A surface Si atom (bonded to Cl and 3 Si, and to N of the adsorbate; 1.8 Å below the adsorbate-free surface's top heavy atom) beside intact adsorbed BuNH2 on Si(100)-(2×1) with two Cl atoms per dimer, one at each end (surface concentration Γ = 0.85 nm⁻²) was studied in r²SCAN+rVV10, where its bonded Si–Cl distance equals 2.30 Å, its shortest Si-Si bond distance equals 2.35 Å, its largest bond length d(Si–Si) equals 2.51 Å and its Si–N bond length to the adsorbate equals 1.95 Å.

Within r²SCAN+rVV10, a Si atom (in ClSi; bonded to Cl, and to 2 Ru of the surface) of reacted Si2Cl6 (split into Cl3Si2 (on Ru) and 3 × Cl (on Al and Ru)) on bare RuAl(110) surface (surface concentration Γ = 1.00 nm⁻²) (remark: other products may be lower) is found to have a bonded Si–Cl distance of 2.03 Å, a shortest Si–Ru_surf bond distance of 2.22 Å, a Si-Ru bond length to surface (max) of 2.27 Å and a height relative to the topmost heavy atom of the surface before adsorption of 1.8 Å.